DFT results

Compound; Space group; Method; Mass density [g/cm³]; Energy relative to the most stable decomposition products [meV/atom]
AlMn3O6; Ia-3, no. 206; r2SCAN+U; 4.77; -10